First-principles data

ordered Mg0.75Cd0.25Te (space group P-43m), iridium on the cadmium site (IrCd), chemically ordered alloy by r2SCAN+rVV10 → dNN(Ir–Te) at q = 0 2.67 angstrom, off-center distance of the Ir dopant, charge state 0 0.01 angstrom, dNN(Ir–Te) at q = -1 2.64 angstrom, off-center distance of the Ir dopant, charge state -1 0.31 angstrom
interstitial H in the HfO2/Ge(001) interface region, 1.2 Å into the Ge from interface 2, the lower (001) face of Ge against HfO2, bonded to 1 O at charge +1, bonded to 1 O at charge -1, Fermi level at the VBM of Ge, against H2 molecules by HSE06 hybrid DFT (remark: one site in one model; includes a wider rearrangement of the stack; the H stays a proton, with its electrons on the stack's own atoms; its depth differs with its charge; not checked against measurements) → ΔEf, charge state -1 0.96 eV
W (space group Im-3m), ordered alloy with P substituting for 1 of 16 W atoms, uncharged W15P ordered cell, symmetry Pm-3m by RPBE → mean a-axis lattice parameter in terms of the host cell 3.179 angstrom
4H-SiC, gallium on the silicon site (GaSi), polytype 4H, h site of the Si sublattice, defect charge -1 by PBEsol (partly with r2SCAN force constants) + T-matrix (remark: not checked against measurements; the defect's scattering is probably a little low; a charged defect's resonance can depend on the cell's size; from a small supercell, whose images affect the defect strongly) → lowest resonance frequency of phonon scattering from scattering phase shifts, sharp and broad resonances alike 5.8 THz
monoclinic HfO2, tin–copper defect pair (Sn_Hf–Cu_i), charge +1, atom: O with 1 Cu at 1.99 Å, 3 Hf at 2.20 to 2.40 Å and 1 Sn at 2.21 Å, 2.0 Å from the defect by PBEsol ΔSCF on r2SCAN geometries (remark: such values missed their lab check) → O 1s core-level shift relative to the same site in the perfect crystal 0.59 eV, ΔEB(O 1s) relative to the perfect-crystal O site average 0.83 eV
α-cristobalite SiO2(101) with 4.9 single silanols per nm², reaction O-Sn(tBu)(NMe2)2* + H2O → O-Sn(tBu)(NMe2)(OH)* + HNMe2 (co-reactant's ligand exchange; following O-H* + Sn(tBu)(NMe2)3 → O-Sn(tBu)(NMe2)2* + HNMe2; the grafted Sn is bonded to one O of the surface), 1.63 nm² cell by transition-state theory on HSE06-D3(BJ)//r2SCAN+rVV10 with a ωB97M-V cluster correction (remark: r2SCAN+rVV10 missed its lab check on barriers; the products lie above the transition state) → log10 reaction rate (s⁻¹ per free site, from the gas, 1 Torr, 200 °C) 4.9, log10 reaction rate (s⁻¹ per free site, from the gas, 1 Torr, 300 °C) 4.3, log10 reaction rate (s⁻¹ per free site, from the gas, 1 Torr, 400 °C) 3.9, log_10 k(100 °C) for barrier crossing by the adsorbed reactant (k in s⁻¹) 7.7, log_10 k(200 °C) for barrier crossing by the adsorbed reactant (k in s⁻¹) 8.5, log_10 k(300 °C) for barrier crossing by the adsorbed reactant (k in s⁻¹) 9.1
amorphous In-Ga-Zn-O (In:Ga:Zn = 2:1:3), O atom (bonded to 1 In, 1 Ga and 2 Zn; 3.41 Å from the defect) at an O vacancy (charge 0; the missing O was bonded to 2 In and 1 Zn; nearest metals Zn at 1.3 Å, In at 2.1 Å, In at 2.2 Å, Ga at 2.9 Å and Ga at 3.0 Å) by r2SCAN meta-GGA (remark: such values missed their lab check; a learned potential made the glass) → ¹⁷O NMR quadrupolar coupling parameter C_Q -3.01 MHz, EFG tensor asymmetry 0.84
wurtzite AlN (space group P63mc), Ca on Al's site next to Ga on Al's site, charge +1, spin 1, about C1 symmetry, nucleus: N with 3 Al at 1.91 to 1.94 Å and 1 Ca at 2.23 Å, 3.75 Å from the atom with the most spin by DD-PBE0 on HSE06 geometries → isotropic part of the nitrogen-14 hyperfine tensor 10.9 MHz, nitrogen-14 anisotropic hyperfine parameter (A∥ − a)/2 17.8 MHz, e²Qq/h (¹⁴N) 5.23 MHz, N↑ − N↓ in the atom's Voronoi cell 0.752 electrons
c-In2O3, gallium–nitrogen defect pair (GaIn–NO), charge +3, spin 1, on the In site with 6 O at a mean 2.19 Å, about C1 symmetry, nucleus: N with 1 O at 1.25 Å and 1 Ga at 2.06 Å, part of the defect and with the most spin by r2SCAN on HSE06 geometries (remark: the ground state is unsure) → e²Qq/h (¹⁴N) 2.02 MHz, N↑ − N↓ in the atom's Voronoi cell 1.135 electrons
low-density non-crystalline InGaZnO4 (mass density 5.53 g/cm³), In atom (neighbours O at 2.14, 2.15, 2.18, 2.25 and 2.31 Å; nearest metal Ga at 3.13 Å; 2.06 Å from the defect) at an O vacancy with one H 2.1 Å away (charge 0; as H on metal; the missing O was bonded to 2 In and 1 Zn; the metals nearest to the vacant site are In at 2.1 Å, In at 2.1 Å, Zn at 2.4 Å, Zn at 3.6 Å and Zn at 3.6 Å) by HSE06 on r2SCAN geometries (remark: a learned potential made the glass; the structure isn't a minimum in HSE06; it may ionize in a larger cell; this form is never the stable one in HSE06) → s contribution to the local spin moment in the PAW sphere 0.051 electrons, spin-up minus spin-down p occupancy of the atom's PAW sphere 0.030 electrons, l = 2 spin population in the atom's PAW augmentation sphere 0.006 electrons
corundum (Al2O3), hafnium–nitrogen defect pair (HfAl–NO), charge +1, spin 1/2, about C1 symmetry, nucleus: Al with 5 O at 1.81 to 2.04 Å and 1 N at 1.93 Å, 1.93 Å from the atom with the most spin by PBEsol on HSE06 geometries (remark: the isotropic part lacks core polarization) → a_iso(²⁷Al) -20.5 MHz, axial part b of the aluminum-27 hyperfine interaction (A∥ = A_iso + 2b) 1.15 MHz
dimerized Ge(100) slab (2×1 reconstruction, one terminal H per dimer atom), band of the rock of CH3 bonded to N (mixed with the rock of CH3 bonded to C; rock of CH2 bonded to C and N; the higher in wavenumber of 2 such; one mode per cell) at the reacting site after the step Ge-H* + Hf(NEtMe)4 → Ge-NEtMe* + HfH(NEtMe)3, lateral cell size 1.3 nm² by rev-vdW-DF2 (remark: the product may have lower forms) → harm. freq. 1184 cm^-1
Ga on Si's site near the interface of pseudomorphic Si0.75Ge0.25 on Si(001), 2.0 Å on the Si side of interface 1, site bonded to 4 Si atoms by TASK (remark: one site in one model; shallow levels aren't counted) → charge state stable throughout the band gap of Si0.75Ge0.25 -1 e
unpassivated clean GaSb(110) surface, neutral Cd atom on Ga's site, 1.58 nm² slab cell by r2SCAN+rVV10 (remark: this method missed its lab check) → ΔE_seg from layer 6 to the surface layer, negative when the atom prefers the surface layer -0.27 eV, E_seg (layer 6 → layer 2), negative if favorable -0.19 eV, E_seg (layer 6 → layer 3), negative if favorable -0.03 eV, E_seg, 6th → 4th layer (negative if favorable) -0.02 eV
HfF4(-111) slab, reaction Hf(acac)* + F* + Hacac(g) → Hf(acac)2* + HF(g) at a top Hf atom (originally bonded to 6 F), lateral cell area of 1.78 nm² by r2SCAN+rVV10 (remark: not checked against measurements) → reaction energy ΔE for taking up the ligand -0.46 eV
aqueous cleavage of the Si-C bond of Si(OH)F2-CH2SiH3 (a cluster model of SiC or SiCO) by OH⁻ with N(CH3)4⁺, associative mechanism, 3 additional explicit waters, preformed etchant complex at 1 mol/L by LC-ωPBE-D3(BJ)/SMD//B3LYP-D4 (remark: this method missed its lab check; the change with temperature is unreliable) → common logarithm of the transition-state theory (TST) rate per bond per second with 1 molar pre-associated etchant at 80 °C -6.9